Calculated properties

When Sc2CrGa3 (P63/mmc) is calculated with r2SCAN, the states at the Fermi level per eV per atom of its element (Sc 3d) is 0.38, the states at the Fermi level per eV per atom of its element (Cr 3d) is 0.33, the states at the Fermi level per eV per atom of its element (Ga 4s) is 0.015 and the states at the Fermi level per eV per atom of its element (Ga 4p) is 0.061.

We ran r2SCAN on Mg2AgSn (P4/mmm) and found that its mean Bader charge (Mg) is 1.53 e, its mean Bader charge (Ag) is -1.82 e and its mean Bader charge (Sn) is -1.23 e.

We ran r2SCAN+rVV10 on Cs4OCl2 (C2/m) and found that its mean Bader basin volume (Cs) is 36.8 Å³, its mean Bader basin volume (O) is 19.4 Å³ and its mean Bader basin volume (Cl) is 36.8 Å³.

We ran r2SCAN on Ba2NF (Fd-3m) and found that its quadrupole coupling size (N) is 0.121 MHz, its highest NQR line (N) is 0.091 MHz, its field gradient Vzz (F) is 0.59 ×10²¹ V/m² and its field gradient's asymmetry (F) is 0.00.

We ran r2SCAN on Mg5TiPt6 (Immm) and found that its field gradient Vzz (Ti) is -1.52 ×10²¹ V/m², its field gradient's asymmetry (Ti) is 0.93, its quadrupole coupling size (Ti) is 9.07 MHz and its highest NQR line (Ti) is 1.76 MHz.

When TaCoNi6 (P4/mmm) is calculated with r2SCAN, the field gradient Vzz (Ta) is -6.46 ×10²¹ V/m², the field gradient's asymmetry (Ta) is 0.11, the quadrupole coupling size (Ta) is 495 MHz, the highest NQR line (Ta) is 106 MHz, the field gradient Vzz (Co) is -3.98 ×10²¹ V/m² and the field gradient's asymmetry (Co) is 0.24.

We ran r2SCAN on Zr2Fe2GeSiC (Cm) and found that its elastic constant (C46) is -4.7 GPa.

When K4PH (C2/c) is calculated with r2SCAN+rVV10, the volume is 34.8 Å³ per atom.